DFT (r2SCAN) gives interstitial I (I_i) diffusion in tetragonal Ti2N (No. 136) (transition state (highest barrier) for 3D diffusion, I surrounded by 7 Ti and 3 N, host Ti/N off their lattice positions) a q_Bader(I) of -0.99 e and an I Bader volume of 23.5 Å³.